DFT results

| formula | symmetry | system | method | remark | result |
|---|---|---|---|---|---|
| Fe4CdB4Pb | Cmmm | at a pressure of 16 GPa | GGA-PBE | - | density of states within about 0.2 eV of the Fermi energy 0.529 states/eV per atom; spin polarisation near the Fermi level -0.46 %; largest atomic spin magnetic moment 1.045 μB |
| rock-salt VN | Fm-3m | - | DFT-LDA | - | density of states within about 0.2 eV of the Fermi energy 0.809 states/eV per atom |
| Pt3Cd3Sn2 | Pm | +2% uniaxial strain along [001] | GGA-PBE | - | density of states within about 0.2 eV of the Fermi energy 0.365 states/eV per atom; energy relative to the unstrained structure 0.857 meV atom⁻¹; tension-positive uniaxial stress 0.541 GPa |
| Ag2BC2 | I4/mmm | - | GGA-PBE | - | density of states within about 0.2 eV of the Fermi energy 0.361 states/eV per atom |
| PbSi | P63mc | - | r2SCAN meta-GGA | doubtful | density of states within about 0.2 eV of the Fermi energy 0.043 states/eV per atom |
| AlCu | Pmmn | (010) in-plane biaxial strain of +2.4% | r2SCAN meta-GGA | - | density of states within about 0.2 eV of the Fermi energy 0.249 states/eV per atom; avg. Fermi velocity vF 8.520 10⁵ m/s; mean in-plane stress σ∥ (positive = tensile) 3.332 GPa |
| Mg2Sn | P6_3/mmc | in the unit cell of Ti2Sn | DFT-LDA | doubtful | density of states within about 0.2 eV of the Fermi energy 0.243 states/eV per atom |
| BAlAsSb | R3m | - | GGA-PBE | - | density of states within about 0.2 eV of the Fermi energy 0.200 states/eV per atom; avg. Fermi velocity vF 4.030 10⁵ m/s |
| Ti5Al2C3 MAX phase | - | (0001) in-plane biaxial strain of -3% | DFT-LDA | - | density of states within about 0.2 eV of the Fermi energy 0.371 states/eV per atom |
| Bi2RuFeO6 | Pmm2 | - | r2SCAN meta-GGA | doubtful | density of states within about 0.2 eV of the Fermi energy 0.337 states/eV per atom; spin polarisation near the Fermi level -65.84 %; largest atomic spin magnetic moment 3.778 μB |
| Zr2InC MAX phase | - | - | GGA-PBE | - | density of states within about 0.2 eV of the Fermi energy 0.286 states/eV per atom |
| HgZnSTe | R3m | - | rSCAN | - | density of states within about 0.2 eV of the Fermi energy 0.051 states/eV per atom |
| Mg2PbSi | P6_3/mmc | - | GGA-PBEsol | - | density of states within about 0.2 eV of the Fermi energy 0.519 states/eV per atom |
| ZnGeSe3 | - | two-dimensional (2D) nanosheet | GGA-PBE | - | density of states within about 0.2 eV of the Fermi energy 0.318 states/eV per atom |
| PtCd | R-3m | - | GGA-PBEsol | - | density of states within about 0.2 eV of the Fermi energy 0.523 states/eV per atom; avg. Fermi velocity vF 7.101 10⁵ m/s |
| FeCoNi2 | Cmmm | - | DFT-LDA | - | density of states within about 0.2 eV of the Fermi energy 0.886 states/eV per atom; avg. Fermi velocity vF 2.894 10⁵ m/s; spin polarisation near the Fermi level -62.24 %; largest atomic spin magnetic moment 2.616 μB |